First-principles data

Calculations on an H atom (neighbours Zn at 1.77 Å (which has 3 O), In at 1.88 Å (4 O); nearest O at 2.80 and 2.83 Å) at an O vacancy holding one H (charge 0; as H on metal; the missing O was bonded to 1 In, 1 Ga and 1 Zn; nearest metals In at 1.7 Å, Zn at 2.2 Å, Zn at 3.2 Å, In at 3.4 Å and Ga at 3.4 Å) in amorphous InGaZnO4 of low density (4.75 g/cm³) with r2SCAN (remark: a learned potential made the glass; this form is never the stable one in HSE06) yield a s-projected atomic spin population (PAW sphere) of 0.007 electrons.